First-principles data

[BEEF-vdW on rev-vdW-DF2 geometries] bare Rh(111), ordered monolayer of the sulfonic acid C18H38O3S (R-SO3H → RSO3* + ½ H2, R = octadecyl), 4.6 molecules per nm², 2 per cell (remark: this kind of calculation missed its lab check; such changes were mostly too negative): work function change upon coating = -1.15 eV
[BEEF-vdW on rev-vdW-DF2 geometries] clean (10-10) facet of AlN, ordered monolayer of the phosphonic acid C6H6F9O3P (R-PO(OH)2 → RPO3H* + H*, R = 1H,1H,2H,2H-perfluorohexyl, H* on a surface anion), coverage 3.24 molecules nm⁻², 1 per surface cell (remark: this kind of calculation missed its lab check; such changes were mostly too negative; protons moved, so the layer isn't quite the equation's product): work function change upon coating (vacuum level shift, no band bending) = 2.80 eV
[r²SCAN+rVV10 on rev-vdW-DF2 geometries] clean (110) facet of NiAl, ordered monolayer of the carboxylic acid C12H24O2 (R-COOH → RCOO* + ½ H2, R = undecyl), coverage 3.46 molecules nm⁻², 2 per surface cell (remark: this kind of calculation missed its lab check; such changes were mostly too negative): work function change upon coating = -1.73 eV
[BEEF-vdW on rev-vdW-DF2 geometries] bare Ir(111), ordered monolayer of the alkyne C6H10 (R-C≡CH → RCC* + ½ H2, R = butyl), 4.49 molecules per nm², 2 per cell (remark: this kind of calculation missed its lab check; such changes were mostly too negative): work function change upon coating = -2.10 eV
[rev-vdW-DF2] clean (110) facet of RuAl, ordered monolayer of the thiol C11H25NS (R-SH → RS* + ½ H2, R = 11-aminoundecyl), coverage 3.99 molecules nm⁻², 1 per surface cell (remark: this kind of calculation missed its lab check; r2SCAN+rVV10's magnetism here may be an artefact; such changes were mostly too negative): work function change upon coating = -0.44 eV
[r²SCAN+rVV10 on rev-vdW-DF2 geometries] uncoated wurtzite-phase ZnO (10-10), ordered monolayer of the sulfonic acid C8H18O3S (R-SO3H → RSO3* + H*, R = octyl, H* on a surface anion), coverage 2.39 molecules nm⁻², 2 per surface cell (remark: this kind of calculation missed its lab check; such changes were mostly too negative): work function change upon coating (vacuum level shift, no band bending) = 0.32 eV
[BEEF-vdW on rev-vdW-DF2 geometries] bare α-Al2O3(1-102) slab, ordered monolayer of the alcohol C10H5F17O (R-OH → RO* + H*, R = 1H,1H,2H,2H-perfluorodecyl, H* on a surface anion), coverage 3.08 molecules nm⁻², 3 per surface cell (remark: this kind of calculation missed its lab check; such changes were mostly too negative): work function change upon coating (vacuum level shift, no band bending) = 0.33 eV
[rev-vdW-DF2] clean monoclinic ZrO2(001), ordered monolayer of the amine C10H6F17N (R-NH2 → RNH2*, R = 1H,1H,2H,2H-perfluorodecyl), coverage 1.86 molecules nm⁻², 1 per surface cell (remark: this kind of calculation missed its lab check; such changes were mostly too negative; the surface may rebuild to a lower form): work function change upon coating (vacuum level shift, no band bending) = -0.54 eV
[rev-vdW-DF2] clean Al(111), ordered monolayer of the phosphonic acid C10H6F17O3P (R-PO(OH)2 → RPO3H* + ½ H2, R = 1H,1H,2H,2H-perfluorodecyl), coverage 2.9 molecules nm⁻², 1 per surface cell (remark: this kind of calculation missed its lab check; such changes were mostly too negative; a thicker slab binds a little more weakly): work function change upon coating = -0.09 eV
[rev-vdW-DF2] clean Pt(111), ordered monolayer of the thiol C10H5F17S (R-SH → RS* + ½ H2, R = 1H,1H,2H,2H-perfluorodecyl), coverage 2.5 molecules nm⁻², 1 per surface cell (remark: this kind of calculation missed its lab check; such changes were mostly too negative): work function change upon coating = -0.75 eV
[optB88-vdW on rev-vdW-DF2 geometries] clean Ag(111), ordered monolayer of the alkyne C6H10 (R-C≡CH → RCC* + ½ H2, R = butyl), coverage 5.56 molecules nm⁻², 2 per surface cell (remark: this kind of calculation missed its lab check; such changes were mostly too negative; noisy by about 0.05 eV): work function change upon coating = -1.70 eV
[r²SCAN+rVV10 on rev-vdW-DF2 geometries] bare Co(0001), ordered monolayer of the alcohol C10H5F17O (R-OH → RO* + ½ H2, R = 1H,1H,2H,2H-perfluorodecyl), 2.72 molecules per nm², 1 per cell (remark: this kind of calculation missed its lab check; such changes were mostly too negative): work function change upon coating = -0.83 eV
[rev-vdW-DF2] bare (101)-oriented anatase TiO2 substrate, ordered monolayer of the thiol C11H25NS (R-SH → RS* + H*, R = 11-aminoundecyl, H* on a surface anion), coverage 2.58 molecules nm⁻², 1 per surface cell (remark: this kind of calculation missed its lab check; such changes were mostly too negative; protons moved, so the layer isn't quite the equation's product): work function change upon coating (vacuum level shift, no band bending) = -1.07 eV
[BEEF-vdW on rev-vdW-DF2 geometries] clean Ta(110), ordered monolayer of the amine C18H39N (R-NH2 → RNH2*, R = octadecyl), coverage 5.21 molecules nm⁻², 2 per surface cell (remark: this kind of calculation missed its lab check; such changes were mostly too negative): work function change upon coating = -3.04 eV
[r²SCAN+rVV10 on rev-vdW-DF2 geometries] bare tetragonal SrTiO3(001), SrO-ended, ordered monolayer of the carboxylic acid C7H6O2 (R-COOH → RCOO* + H*, R = phenyl, H* on a surface anion), 3.3 molecules per nm², 1 per cell (remark: this kind of calculation missed its lab check; such changes were mostly too negative): work function change upon coating (vacuum level shift, no band bending) = 1.47 eV
[BEEF-vdW on rev-vdW-DF2 geometries] clean Cu(100), ordered monolayer of the phosphonic acid C6H6F9O3P (R-PO(OH)2 → RPO3H* + ½ H2, R = 1H,1H,2H,2H-perfluorohexyl), coverage 3.16 molecules nm⁻², 1 per surface cell (remark: this kind of calculation missed its lab check; such changes were mostly too negative): work function change upon coating = -0.22 eV